Calculations on a Zr atom (bonded to 4 N, and to 2 O of the surface) of intact adsorbed Zr(NMe2)4 on bare monoclinic-phase ZrO2 (-111) substrate (adsorbed at an areal density of 0.75/nm²) with PBEsol ΔSCF on r²SCAN+rVV10 geometries (remark: its lab check passed, but had no case like this; at best metastable, as a reacted form is lower; less sure for a transition metal in a compound) yield a Zr 3d5/2 chemical shift referenced to the substrate's own Zr 3d5/2 line of -1.07 eV.
With B3LYP-D4/C-PCM, we obtain for Al–Sb bond scission in AlCl2(H2O)-SbH2, a molecular model of AlSb, via acidic hydrolysis with H3O⁺ in water (1 M etchant, +3 explicit H2O, hydrolytic cleavage) (remark: this method missed its lab check; the metal has fewer neighbors than in many solids, so may react far more easily than its film; the metal may hold too few waters; ωB97M-V's barriers on metals are below measured ones) an increase in Gibbs energy at 25 °C across the pair of points setting the barrier in ωB97M-V of 62.3 kJ/mol.
With r²SCAN on HSE06 geometries, we obtain for an aluminum–vacancy defect pair (Al_Y–V_O) in C-type Y2O3 (charge -1, spin 1/2, on the Y site with 6 O at a mean 2.28 Å, about C1 symmetry, nucleus: O with 4 Y at 2.25 to 2.34 Å, 4.35 Å from the atom with the most spin) (remark: in a test radical the isotropic part was over 25% off the all-electron value) an isotropic hyperfine interaction with the oxygen-17 nucleus of -7.71 MHz and a ¹⁷O dipolar hyperfine coupling T (A∥ = a_iso + 2T) of -1.66 MHz.
Calculations on Pd on Zr's site in amorphous Ru50Zr50 (mean over sites) with PBEsol on r²SCAN geometries (remark: not checked against measurements; a learned potential made the glass; some hops end in hardly any well; only 1 site gave a value; sites were chosen for an easy hop of the host's atom) yield a hopping barrier to a neighbouring vacant Zr site of 0.42 eV.
Calculations on the reaction AlMe2Cl → AlMeCl* + Me* (dissociative adsorption) on m-HfO2(-111) surface, adsorbate-free (simulation box cross-sectional area: 1.31 nm2) with r²SCAN+rVV10 (remark: not checked against measurements; other bonds change too) yield a ΔE from reactants at infinite separation to product of -2.36 eV.
With r²SCAN, we obtain for CoAl (Pm-3m) (under a constant hydrostatic pressure of 4 GPa, in tension along [111], other stresses relaxed, stress and strain counted from the hydrostatic state) (remark: run without spin, though a magnetic state lies lower at the highest stress) a ρv² of the slowest elastic wave at 20% elongation of 22.9 GPa.
With r²SCAN, we obtain for an O atom (bonded to 2 In, 1 Ga and 1 Zn; 3.98 Å from the defect) at interstitial H (charge +1; as a hydroxyl; nearest metals Ga at 2.4 Å, In at 2.6 Å, Ga at 2.7 Å, Ga at 3.1 Å and Ga at 3.2 Å) in a-In–Ga–Zn–O with cation ratio In:Ga:Zn = 3:2:1 (remark: such values missed their lab check; a learned potential made the glass; includes a lasting rearrangement of the glass) a C_Q(¹⁷O) of 4.83 MHz and a quadrupole asymmetry parameter η of 0.61.
With r²SCAN+rVV10//rev-vdW-DF2, we obtain for the reaction Ni(iPr-amd)2(g) + 4 AlH3(N(CH3)3)(g) → NiAl3(s) + AlH2(iPr-amd)(g) + 4 N(CH3)3(g) + 2 CH3CHCH2(g) + CH3CN(g) + 9/2 H2(g) + NH3(g) (iPr-amd: N,N'-diisopropylacetamidinate) (remark: this method missed its lab check, putting depositions too far uphill) a ΔEel for the reaction of -0.99 eV, a free energy change of the reaction at 200 °C, 1 bar of each gas of -7.24 eV, a free energy change of the reaction at 300 °C, 1 bar of each gas of -8.44 eV and a free energy change of the reaction at 400 °C, 1 bar of each gas of -9.64 eV.
With RPBE-D3//r²SCAN+rVV10, we obtain for SiH2(NHtBu)2 adsorbed on fluorinated rutile SnO2(110), with 4.7 terminal F and 4.7 bridging F per nm² (coverage 0.58 per nm², reacted: its Si on 1 F, rearranged, and in the adsorbate 1 Si-H bond opened and 1 N-H bond formed) (remark: not checked against measurements; electrons probably enter the slab's conduction band, so it's sensitive to the cell and method; depends on the slab's thickness; other products may be lower) an energy of reactive adsorption from the gas phase, negative for exothermic adsorption of -4.05 eV.
Calculations on a copper substitutional on zinc in zinc-blende ZnS with DD-RSH-CAM (remark: less sure for a partly filled d or f shell; this method missed its lab check) yield a (0/-1) level relative to the valence band maximum of 2.31 eV and a (0/-1) level's depth below the conduction band minimum of 1.79 eV. Experiment gives ZnS (zinc blende, F-43m) a defect level above the valence band of 1.2 eV (for Cu, acceptor).
With PBEsol, we obtain for the band of the Ge-H stretch of GeH bonded to Ge and two Si (one mode per cell) at the reacting site after the step AsH3(g) → AsH2* + H* (at two bonded surface atoms (bare Ge and bare Ge)) on Si(110) slab with H atoms on the remaining surface sites (computational cell 1.3 nm² in area) (remark: the product may have lower forms) a vibrational frequency in the harmonic approximation of 1997 cm^-1.
With r²SCAN, we obtain for an O atom (bonded to 2 In and 2 Zn; 1.93 Å from the defect) at interstitial H (charge +1; as a hydroxyl; nearest metals Zn at 2.3 Å, Zn at 2.5 Å, In at 2.7 Å, In at 2.7 Å and In at 2.7 Å) in In-Zn-O in the amorphous phase (In:Zn at. ratio 1:2) (remark: such values missed their lab check; a learned potential made the glass) a C_Q(¹⁷O) of 2.08 MHz and a quadrupole asymmetry parameter η of 0.36.
Calculations on the O atom (of those within 4 Å) whose 1s level changes most at an O vacancy (charge +2) in Ga-Zn-O in the amorphous phase (Ga:Zn at. ratio 1:5) with HSE06 on r²SCAN geometries (remark: such values missed their lab check; a learned potential made the glass; some sites include a lasting rearrangement of the glass) yield an average absolute ¹⁷O quadrupole coupling constant C_Q for 29 sites of 3.28 MHz, a ¹⁷O C_Q magnitude (min of 29 sites) of 0.90 MHz, a highest absolute value of C_Q(¹⁷O) across 29 sites of 5.62 MHz, a 1σ scatter of absolute ¹⁷O C_Q values over 29 sites of 1.26 MHz, an average absolute ¹⁷O quadrupole coupling constant C_Q for the 5 sites where O is bonded to 1 Ga and 2 Zn of 4.80 MHz and an average absolute ¹⁷O quadrupole coupling constant C_Q for the 12 sites where O is bonded to 1 Ga and 3 Zn of 3.03 MHz.
Calculations on a molybdenum–hydrogen defect pair (Mo_W–H_i) in tungstenite (WS2) (P6_3/mmc) (2H polytype, at the measured lattice, charge -1, Cs symmetry, local vibrational mode: the 4th highest of 4, mostly of atoms other than the defect's H, in a phonon gap) with r²SCAN (remark: its lab check passed, but had no case like this) yield a Δω_harm (H→D at the defect) of -3.3 cm^-1, a harmonic frequency ratio r = ω(H)/ω(D) for deuterium substitution of the defect's hydrogen of 1.014 and a harmonic isotope shift for ³²S → ³⁴S at an S atom 1.45 Å from the defect's H of -5.4 cm^-1.
Calculations on NO adsorbed on the (0001) face of β-Si3N4 carrying 6.0 × 10¹⁴ cm⁻² OH and 6.0 × 10¹⁴ cm⁻² NH (intact molecule, surface coverage 0.67 nm^-2) with r²SCAN+rVV10 (remark: the surface is metastable, as it has a lower form) yield a net atoms-in-molecules (Bader) charge on the adsorbate of -0.01 e, an adsorption-induced change in vacuum level, ΔE_vac of -0.05 eV and an absolute Hirshfeld spin moment of the adsorbate of 0.96 μ_B.
Calculations on the cobalt interstitial in Al3GaP4 (P-43m) (ordered alloy) with DD-RSH-CAM (remark: a lower state may be missing; less sure for a partly filled d or f shell; this method missed its lab check) yield a (+2/+1) level relative to the valence band maximum of 0.79 eV and a (+2/+1) level's depth below the conduction band minimum of 1.67 eV.
Calculations on a fluorine–hydrogen defect pair (F_i–H_i) in alpha-CaF2 (C3v-symmetric defect, net charge 0) with r²SCAN yield a H···F distance from the defect H atom to the nearest acceptor it points toward of 1.329 Å, a length of the defect's F-H bond of 0.994 Å and a net spin magnetic moment of 0 μ_B.
With r²SCAN + Landauer transport, we obtain for Sc at the Σ3 (112)[1-10] symmetric tilt grain boundary (coherent twin) in bcc Mo (substituting for Mo, 8.22 solute atoms per nm²) (remark: this method missed its lab check on pure metals' clean boundaries; the solute hardly binds there; the solute's site lies off the boundary plane; the solute changed the boundary's structure; may not be converged) a solute-induced increase in specific grain boundary resistance of 0.425 fΩ m², an AR of 1.09 fΩ m², a mean electron reflectance of 56.5 % and a ballistic Landauer conductance per unit area of 0.5211 ×10¹⁵ S/m².
Calculations on ZnO, layered hexagonal, buckling suppressed by constraint, cation-site dopants Li (25%) and Al (25%) (cell and ions relaxed to zero stress, single Zn24Li12Al12O48 SQS cell) with HSE06 on r²SCAN+rVV10 geometries (remark: this method missed its lab check) yield a theoretical band-gap energy (counting any defect levels) of 2.59 eV.
With r²SCAN+rVV10, we obtain for perovskite-type BaTiO3 in which yttrium replaces 2 of the barium atoms and aluminum replaces 2 of the titanium atoms in 8 formula units (stress-free monoclinic Cm structure, one SQS configuration) (remark: not checked against measurements) an O-projected weight of the valence band edge of 0.98, a Ti weight at the conduction band minimum (CBM) of 0.89 and an O weight at the conduction band minimum (CBM) of 0.07.
With HSE06, we obtain for a calcium–zinc defect pair (Ca_Al–Zn_Al) in AlN (charge 0, spin 1, about C1 symmetry, nucleus: Al with 4 N at 1.86 to 1.89 Å, 3.99 Å from the atom with the most spin) (remark: the isotropic part lacks core polarization) a principal ²⁷Al hyperfine coupling of smallest magnitude of -12.9 MHz, a ²⁷Al principal hyperfine constant Aii (middle in magnitude) of -13.8 MHz and a ²⁷Al principal hyperfine constant Aii (largest in magnitude) of -14.1 MHz.
Calculations on a Zn atom (bonded to 4 O at 1.92 to 2.07 Å) in In-Zn-O in the amorphous phase (In:Zn at. ratio 1:5) (melt-quench model no. 3, without defects) with LAK on r²SCAN geometries (remark: such values missed their lab check; a learned potential made the glass) yield a C_Q (e²qQ/h) of ⁶⁷Zn of 22.5 MHz.
With r²SCAN on HSE06 geometries, we obtain for a ruthenium substitutional on titanium in rutile (TiO2) (charge +2, spin 1, about C2 symmetry, nucleus: Ti with 6 O at 1.89 to 2.13 Å, 3.66 Å from the atom with the most spin, mean of 2 alike) (remark: hardly checked against measurements for such a metal; in a test radical the isotropic part was over 25% off the all-electron value) an isotropic part of the ⁴⁷Ti hyperfine tensor of -1.53 MHz and a dipolar hyperfine constant T for ⁴⁷Ti (A∥ = a_iso + 2T) of -0.26 MHz.
With RPBE//rev-vdW-DF2, we obtain for Si2H6* → SiH3SiH2* + H* on Si-terminated PtSi(011) (b < a < c) with 17.7 Pt nm⁻² preadsorbed (slab area 1.58 × 10⁻¹⁴ cm² per cell) (remark: no saddle, as the path falls straight to the products; a reactant or product has no intact minimum) a barrier along the proposed path, relative to the gas-phase reactant of 0.70 eV.